| Compound | Symmetry | Functional | Result |
|---|---|---|---|
| TlW$_{2}$O$_{6}$ | Ima2, #46 | DFT (r2SCAN) | formation energy per atom -2.1 eV/atom |
| Li$_{5}$Ni$_{13}$O$_{18}$ | C2/m, #12 | r2SCAN+U | atomic volume 9 Å^3/atom |
| C2SCl4 | C2 | r2SCAN+rVV10 | magnetic moment per atom 0.0 μB per atom |
| Rb$_{2}$CrCl$_{5}$ | P4/mmm, #123 | r2SCAN+U | maximum on-site magnetic moment 2.74 μ_B; net magnetization 0.00 T; energy advantage of parallel spin alignment over the best alternative arrangement -14 meV per magnetic atom |